Simulation summary

Compound  Symmetry  Case  Functional  Distance r(Mn–C) to the 3 nearest C atoms adjacent to Mn or to its site before relaxation [Å]  Mn–C stretching force constant for the 3 nearest C atoms among the neighbors of Mn and of its initial site [eV/Å²]  Distance r(Mn–Si) to the 3 nearest Si atoms adjacent to Mn or to its site before relaxation [Å]  Mn–Si stretching force constant for the 3 nearest Si atoms among the neighbors of Mn and of its initial site [eV/Å²]  Distance r(Mn–Si) to the 4th nearest Si (counting atoms neighbouring Mn or its site before relaxation) [Å]  Mn–Si bond-stretching force constant (4th closest Si atom among the neighbours of Mn and of its original site) [eV/Å²]
3C-SiC  F-43m  Mn on C's site, charge +2, 3 unpaired electrons, Mn relaxed off the site, like an interstitial beside a vacancy  DFT (r2SCAN)  2.08  6.5  2.20  12.3  3.39  -1.2